DFT results

crystal	space group	case	theory	remark	result
bixbyite In2O3	Ia-3	As on O's site, charge +2, spin 1/2, about C1 symmetry, nucleus: In with 4 O at 2.06 to 2.17 Å and 1 As at 2.43 Å, 2.43 Å from the atom with the most spin	PBEsol on HSE06 geometries	this charge is never the stable one	indium-115 quadrupole coupling constant eQV_zz/h -171 MHz; Voronoi spin population of the atom 0.008 electrons
InGaZnO4	P2/m	Re on Ga's site, Ga and Zn ordered in rows, charge +2, spin 1, about Cs symmetry, nucleus: In with 6 O at 2.13 to 2.25 Å, 3.69 Å from the atom with the most spin, mean of 2 alike	PBEsol on HSE06 geometries	the sign means little, as η is near 1	indium-115 quadrupole coupling constant eQV_zz/h 150 MHz